Calculated properties

orthorhombic Mn4NF5 [#65] by r2SCAN+U => mean atomic volume 13 Å³/atom
orthorhombic V3NiN [#63] by DFT (PBE) => mean atomic volume 11 Å³/atom
tetragonal Na4TlCl5 [#87] by r2SCAN+rVV10 => mean atomic volume 24 Å³/atom
monoclinic RbCuCr2O8 [#12] by r2SCAN meta-GGA (remark: the magnetic order is undecided) => total magnetic moment per atom 0.2 μB/atom
tetragonal Sr2MgTeO6 by r2SCAN meta-GGA => ΔHf -2.5 eV per atom
Ta2VFe3Sb3 [Imm2] by r2SCAN+rVV10 => mean atomic volume 17 Å³/atom
ScCuC [Pnma] by r2SCAN meta-GGA => bulk modulus K 171 GPa
tetragonal Cs2SiH2Br4 [#139], gap: G0W0, wavelength: 589, thickness: 500 by r2SCAN+rVV10 with independent particles and G0W0's gap, at long wavelengths => zero-frequency IPA refractive index n(0) 1.63, long-wavelength birefringence in the independent-particle approximation 0.083
MgSO3·5H2O [P1], species: H2O, start: crystal by r2SCAN+rVV10 => theoretical weight loss on complete H2O release 46.3 %
orthorhombic Mn2C [#60] by r2SCAN meta-GGA => mean atomic volume 10 Å³/atom
tetragonal MnFeO3 [#87] by r2SCAN meta-GGA => largest local moment 3.40 μB, saturation magnetic polarisation Js 0.19 T, magnitude of the spin polarization at the Fermi level 100 %, energetic preference for ferromagnetism over the lowest-lying alternative ordering -113.8 meV per magnetic atom
monoclinic MgTaO2N [#9] by HSE06 hybrid DFT => ΔHf -2.3 eV per atom
triclinic HS2O4F3 [#2] by r2SCAN+D4 => mean atomic volume 12 Å³/atom
monoclinic Rb2Pt3Se4 [#12] by HSEsol => calculated band gap Eg 0.6 eV
Rb2Te [R-3] by r2SCAN+rVV10 => mass density 2.77 g/cm^3, energy relative to competing phases 130 meV/atom, cohesive energy of the solid 2.46 eV per atom [measured: Rb2Te (phase not stated): density = 3.62 g/cm³ (pycnometric)]
rhombohedral AlSbTe [#146] by r2SCANh => total magnetic moment per atom 0.0 μB/atom